Computed values

t-ZrO2, Cu_i defect | r2SCAN with HSE06 band edges (remark: a lower state may be missing; less sure for a partly filled d or f shell; the host's gap may be too narrow) | triple donor level (3+/2+) above E_v 1.45 eV | triple donor level (3+/2+) below E_c 4.26 eV | double donor level (2+/+) above E_v 2.23 eV | double donor level (2+/+) below E_c 3.48 eV | transition level (+/-) above E_v 5.02 eV | transition level (+/-) below E_c 0.68 eV
m-HfO2, Mg_Hf defect, lowest formation energy configuration for each q | DD-r2SCAN (remark: not checked against measurements) | transition level (0/2-) above E_v 1.69 eV | pressure derivative of the (0/-2) level position above the valence-band maximum 8 meV/GPa | shift per unit pressure of the (0/-2) trap depth measured from the conduction band edge, E_C − E_T -1 meV/GPa
zinc-blende SiGe (F-43m), N on Si's site, an ordered alloy, net spin 1 μB at charge 0 and 0 μB at charge -1, in a metastable form at charge -1 | HISS (remark: the same atoms are lower as another defect; this method missed its lab check) | acceptor level (0/-) above E_v 1.16 eV | acceptor level (0/-) below E_c 0.19 eV
2H-MoS2, Ti_Mo defect | DD-RSH-CAM (remark: not converged with the cell's size; less sure for a partly filled d or f shell; this method missed its lab check) | acceptor level (0/-) above E_v 0.27 eV | acceptor level (0/-) below E_c 1.19 eV
an adatom of Sb on free-standing monolayer InSe | rev-vdW-DF2 (remark: the same atoms are lower as another defect; such values missed their lab check) | acceptor level (0/-) above E_v 0.81 eV | acceptor level (0/-) below E_c 0.65 eV | (0/-1) charge transition level relative to the vacuum level -5.34 eV
Si2ON2 (Cmc21), interstitial Pt | r2SCAN with HSE06 band edges (remark: a lower state may be missing; spin-orbit coupling matters here, and is left out; less sure for a partly filled d or f shell; the host's gap may be too narrow) | donor level (+/0) above E_v 2.52 eV | donor level (+/0) below E_c 4.10 eV | transition level (0/2-) above E_v 4.46 eV | transition level (0/2-) below E_c 2.16 eV
silicon ad-atom on a single freestanding sheet of 2H-phase MoTe2 | hybrid DFT (HSE06) (remark: the same atoms are lower as another defect; such values missed their lab check) | acceptor level (0/-) above E_v 1.32 eV | acceptor level (0/-) below E_c 0.25 eV | (0/-1) charge transition level relative to the vacuum level -3.90 eV
InGaZnO4 (P2/m), nearest-neighbor N_O–N_O pair, ordered cation distribution, stable (not metastable) configuration for each charge state | hybrid DFT (HSE06) (remark: the spin is unsure; its two charges lie on unlike sites or axes; not checked against measurements) | double donor level (2+/+) above E_v 2.06 eV | pressure derivative of the (+2/+1) level position above the valence-band maximum -54 meV/GPa | shift per unit pressure of the (+2/+1) trap depth measured from the conduction band edge, E_C − E_T 77 meV/GPa
excess Ru atom in non-crystalline Nb2O5, mean of per-cell minimum-energy sites | PBEsol on r2SCAN geometries (remark: not checked against measurements; a learned potential made the glass; charge or spin leaves the guest in some cells) | double donor level (2+/+) above E_v 2.05 eV
O on Se's site in free-standing monolayer PdSe2 (pentagonal) | r2SCAN+rVV10+SOC (remark: such values missed their lab check) | acceptor level (0/-) above E_v 1.82 eV | acceptor level (0/-) below E_c -0.21 eV | (0/-1) charge transition level relative to the vacuum level -3.79 eV
OH on N's site in free-standing monolayer h-BN | hybrid DFT (HSE06) (remark: one charge is never the lowest in HSE06 (negative U); such values missed their lab check) | double donor level (2+/+) above E_v 0.06 eV | (+2/+1) charge transition level relative to the vacuum level -6.51 eV | donor level (+/0) above E_v -0.29 eV | (+1/0) charge transition level relative to the vacuum level -6.86 eV
Si, Mo_i defect, lowest formation energy configuration for each q | hybrid DFT (HSE06) | donor level (+/0) above E_v 0.30 eV | pressure derivative of the (+1/0) level position above the valence-band maximum -14 meV/GPa | shift per unit pressure of the (+1/0) trap depth measured from the conduction band edge, E_C − E_T -4 meV/GPa; vs measured: Si (Fd-3m): defect level above the valence band 0.28 eV (for Mo, donor, interstitial, activation energy)
Sc on W's site in free-standing monolayer 2H-WS2 | r2SCAN+rVV10+SOC (remark: such values missed their lab check) | donor level (+/0) above E_v -0.20 eV | donor level (+/0) below E_c 1.91 eV | (+1/0) charge transition level relative to the vacuum level -5.92 eV | acceptor level (0/-) above E_v 0.64 eV | acceptor level (0/-) below E_c 1.07 eV | (0/-1) charge transition level relative to the vacuum level -5.08 eV
In_Se defect in a free-standing 2H-WSe2 monolayer | dielectric-dependent range-separated hybrid r2SCAN (remark: such values missed their lab check) | donor level (+/0) above E_v 0.88 eV | donor level (+/0) below E_c 1.70 eV | (+1/0) charge transition level relative to the vacuum level -4.89 eV | acceptor level (0/-) above E_v 1.86 eV | acceptor level (0/-) below E_c 0.72 eV | (0/-1) charge transition level relative to the vacuum level -3.91 eV
interstitial O in a non-crystalline In-Ga-Zn mixed oxide (In:Ga:Zn = 10:1:1 by moles of metal), site whose q = 0 optimized structure is a peroxide, cation distances 2.12 Å (In) and 2.15 Å (Ga) for one O, 2.17 and 2.18 Å (both In) for the other | HSE06 (relaxed in HSE06) (remark: a learned potential made the glass; not checked against measurements, and a related check on crystals missed; one site in one model) | transition level (0/2-) above E_v 1.45 eV
HfZrO4 (Pc), vacancy of O, on the O site with 2 Hf + 1 Zr neighbours at a mean 2.11 Å, net spin 0 μB at charge +2 and 1 μB at charge +1 | hybrid DFT (HSE06) | double donor level (2+/+) above E_v 3.76 eV | double donor level (2+/+) below E_c 1.85 eV